At the r²SCAN + defect scattering theory level, Al<sub>3</sub>Hf (I4/mmm) (D0₂₂ phase) (remark: not checked against measurements; this defect holds the excess only above a site fraction of about 9e-05 at 400 °C) shows a ρ<sub>0</sub> per at.% excess Al (dilute limit, Al_Hf antisites) of 27.0 μΩ cm.
According to HSE06 on r²SCAN geometries, a Ga atom (neighbours O at 1.87, 1.92, 1.92, 1.94 and 1.96 Å; nearest metal Ga at 2.84 Å; 4.3 Å from the defect) at interstitial H (charge 0; as a hydroxyl; nearest metals Ga at 2.1 Å, Ga at 2.4 Å, Ga at 2.6 Å, Ga at 2.9 Å and Ga at 3.4 Å) in amorphous Ga2O3 (remark: not checked against measurements; a learned potential made the glass; this method's Ga and In couplings were 30 to 70% too small in two measured radicals; the isotropic part lacks core polarization; this form is never the stable one in HSE06) has an isotropic average Tr(A)/3 of the ⁶⁹Ga hyperfine tensor of 34.1 MHz, a smallest-magnitude principal value of the ⁶⁹Ga hyperfine tensor of 33.1 MHz, a ⁶⁹Ga hyperfine principal value (intermediate in magnitude) of 34.0 MHz and a principal ⁶⁹Ga hyperfine coupling constant of largest magnitude of 35.2 MHz.
According to r²SCAN with spin–orbit coupling, LuPtSn (P-62m) (r2SCAN structure) has a ballistic-limit conductance per cross-sectional area, current crossing the (0001) plane of 0.405 ×10¹⁵ S/m², a ballistic-limit conductance per cross-sectional area, current crossing the (10-10) plane of 0.173 ×10¹⁵ S/m², a ballistic-limit conductance per cross-sectional area, current crossing the (11-20) plane of 0.169 ×10¹⁵ S/m² and a ballistic-limit conductance per cross-sectional area, current crossing the (10-11) plane of 0.371 ×10¹⁵ S/m².
According to optB88-vdW//rev-vdW-DF2, the elementary step CCC(ads) → C2(ads) + C(ads) on tetragonal MoSi<sub>2</sub>(112) with Si termination (remark: the same calculation in rev-vdW-DF2 missed its lab check; the surface itself rearranges) has a barrier height from the adsorbed reactant to the transition state of 1.78 eV.